Simulation summary

a (001) superlattice of perovskite SrTiO3 and BaTiO3, 1 and 1 cation planes in turn, stress-free, space group Cm, pseudocubic axes a ≤ b, single domain at 0 K and fixed strain by DFT-PBEsol (remark: the same calculation in r2SCAN+rVV10 missed its lab check; seems to include a switch that may be irreversible; the cell is polar, so this may be a frozen ferroelectric's response; omits the quantum motion that keeps real SrTiO3 non-polar) → secant permittivity along the layer normal between ±1 MV/cm 262, polarization induced by 1 MV/cm (normal to the layers, in the stiffer sense) 7.39 μC/cm², energy density stored at 1 MV/cm (normal to the layers, in the stiffer sense) 3.27 J/cm³, polarization induced by 1 MV/cm (normal to the layers, in the softer sense) 38.81 μC/cm², energy density stored at 1 MV/cm (normal to the layers, in the softer sense) 3.72 J/cm³
perovskite SrTiO3 with 1 La for Sr and 1 Al for Ti in 4 formula units, lowest arrangement found, (001) film at -2% biaxial strain, space group P2, pseudocubic axes a ≤ b, single domain at 0 K and fixed strain by r2SCAN+rVV10 with PBEsol's Born charges and ε∞ (remark: this method missed its lab check; for one orientation of the dopants; omits the quantum motion that keeps real SrTiO3 non-polar) → out-of-plane dielectric constant between fields of ±1 MV/cm 79.2, out-of-plane polarization change ΔP⊥ under a field of 1 MV/cm applied in the stiffer sense 6.90 μC/cm2, ESD (1 MV/cm, field normal to film, stiffer sense) 3.32 J/cm³
perovskite-type SrTiO3 with 1 Mg on the Ti sublattice and 1 vacancy on the O sublattice per 8 formula units, stress-free Pm cell, most stable ordering found, pseudocubic frame with a ≤ b ≤ c, single-domain state at 0 K, strain held fixed by DFT (LDA) (remark: the same calculation in r2SCAN+rVV10 missed its lab check; the cell is polar, so this may be a frozen ferroelectric's response; omits the quantum motion that keeps real SrTiO3 non-polar) → differential permittivity along c averaged over fields from −1 to +1 MV/cm 113, induced polarisation along the c axis at 1 MV/cm 9.93 μC/cm2, energy stored per unit volume in a 1 MV/cm field parallel to c 4.29 J/cm³
(La, Sc) co-substituted perovskite SrTiO3 (4 La on Sr sites and 4 Sc on Ti sites per 8 formula units), single stress-free SQS, space group P1, pseudocubic axes a ≤ b ≤ c, single-domain response at 0 K and constant strain by DFT (LDA) (remark: the same calculation in r2SCAN+rVV10 missed its lab check; seems to include a switch that may be irreversible; the cell is polar, so this may be a frozen ferroelectric's response; omits the quantum motion that keeps real SrTiO3 non-polar) → differential permittivity along b averaged over fields from −1 to +1 MV/cm 84.6, polarization change ΔP along b under a field of 1 MV/cm applied in the stiffer sense 4.62 μC/cm2, stored energy density ∫E dP from 0 to 1 MV/cm along b, on the stiffer side of the P–E curve 2.15 J/cm³, induced dipole moment per unit volume at 1 MV/cm along the dielectrically softer sense of b 10.19 μC/cm2, ESD at 1 MV/cm along b (softer bias polarity) 4.38 J/cm³
Be-alloyed rock-salt MgO containing 2 Be in place of Mg per 16 formula units, one quasi-random cell, (111) film at +1% biaxial strain, space group P1, pseudocubic axes a ≤ b ≤ c, single domain at 0 K and fixed strain by DFT-PBEsol (remark: not checked against measurements; r2SCAN+rVV10 misses the rise in permittivity seen in real (Be,Mg)O films) → out-of-plane dielectric constant between fields of ±1 MV/cm 10.4, field-induced polarization perpendicular to the film at 1 MV/cm 0.83 μC/cm2, stored energy density at an out-of-plane field of 1 MV/cm 0.42 J/cm³
anatase-type TiO2 containing 2 interstitial H and 2 Ti-site Sc for every 8 formula units, stress-free P-1 cell, most stable atomic arrangement found, axes from the ideal anatase lattice (a ≤ b), evaluated for a single domain at 0 K with strain clamped by r2SCAN+rVV10 with PBEsol's Born charges and ε∞ (remark: this method missed its lab check) → differential permittivity along b averaged over fields from −1 to +1 MV/cm 45.7, b-axis polarisation at 1 MV/cm relative to zero field 3.95 μC/cm2, energy-storage density W at E = 1 MV/cm (E ∥ b) 1.95 J/cm³
anatase-type TiO2 containing 1 interstitial Li and 1 Ti-site Al for every 8 formula units, stress-free P222 cell, most stable atomic arrangement found, axes from the ideal anatase lattice (a ≤ b), evaluated for a single domain at 0 K with strain clamped by DFT-PBEsol (remark: the same calculation in r2SCAN+rVV10 missed its lab check) → differential permittivity along b averaged over fields from −1 to +1 MV/cm 62.5, b-axis polarisation at 1 MV/cm relative to zero field 5.45 μC/cm2, energy-storage density W at E = 1 MV/cm (E ∥ b) 2.69 J/cm³
anatase TiO2 with 1 Be for Ti and 2 interstitial H in 8 formula units, lowest arrangement found, stress-free, space group P1, the ideal anatase cell's axes a ≤ b, single domain at 0 K and fixed strain by DFT-PBEsol (remark: the same calculation in r2SCAN+rVV10 missed its lab check) → differential permittivity along b averaged over fields from −1 to +1 MV/cm 49.8, polarization change ΔP along b under a field of 1 MV/cm applied in the stiffer sense 4.26 μC/cm2, stored energy density ∫E dP from 0 to 1 MV/cm along b, on the stiffer side of the P–E curve 2.12 J/cm³, induced dipole moment per unit volume at 1 MV/cm along the dielectrically softer sense of b 4.38 μC/cm2, ESD at 1 MV/cm along b (softer bias polarity) 2.18 J/cm³
SrTiO3 perovskite (1 In replacing Ti, 1 H interstitial, 8-f.u. cell), lowest-energy config. found, stress = 0, SG P1, pseudocubic a ≤ b ≤ c, single domain, 0 K, const. strain by r2SCAN+rVV10 with PBEsol's Born charges and ε∞ (remark: this method missed its lab check; the cell is polar, so this may be a frozen ferroelectric's response; omits the quantum motion that keeps real SrTiO3 non-polar) → differential permittivity along b averaged over fields from −1 to +1 MV/cm 98.6, polarization change ΔP along b under a field of 1 MV/cm applied in the stiffer sense 7.97 μC/cm2, stored energy density ∫E dP from 0 to 1 MV/cm along b, on the stiffer side of the P–E curve 3.35 J/cm³, induced dipole moment per unit volume at 1 MV/cm along the dielectrically softer sense of b 9.32 μC/cm2, ESD at 1 MV/cm along b (softer bias polarity) 3.92 J/cm³
rutile-structured TiO2 with Ti-site Si substitution (1 in 8 f.u.), single-domain pseudomorphic (101) film on SnO2, P1 symmetry, referred to the ideal rutile axes, at constant strain and 0 K by r2SCAN+rVV10 with PBEsol's Born charges and ε∞ (remark: this method missed its lab check; the cell is polar, so this may be a frozen ferroelectric's response; undoped rutile TiO2 comes out much too soft) → out-of-plane dielectric constant between fields of ±1 MV/cm 54.6, out-of-plane polarization change ΔP⊥ under a field of 1 MV/cm applied in the stiffer sense 4.71 μC/cm2, ESD (1 MV/cm, field normal to film, stiffer sense) 2.35 J/cm³
perovskite SrZrO3, (111) film at 0% biaxial strain, space group Pnma, pseudocubic axes a ≤ b ≤ c, single domain at 0 K and fixed strain by DFT-PBEsol (remark: not checked against measurements) → out-of-plane dielectric constant between fields of ±1 MV/cm 38.8, field-induced polarization perpendicular to the film at 1 MV/cm 3.35 μC/cm2, stored energy density at an out-of-plane field of 1 MV/cm 1.67 J/cm³
Al-doped rutile TiO2 with 1 Al replacing Ti and 1 interstitial H per 8 formula units, coherent (101) epitaxy on MoO2, most stable of the configurations tested, P1, ideal rutile setting, single-domain state at 0 K, strain held fixed by r2SCAN+rVV10 with PBEsol's Born charges and ε∞ (remark: this method missed its lab check; for one orientation of the dopants; the cell is polar, so this may be a frozen ferroelectric's response; undoped rutile TiO2 comes out much too soft) → out-of-plane dielectric constant between fields of ±1 MV/cm 69.2, out-of-plane polarization change ΔP⊥ under a field of 1 MV/cm applied in the stiffer sense 5.93 μC/cm2, ESD (1 MV/cm, field normal to film, stiffer sense) 2.94 J/cm³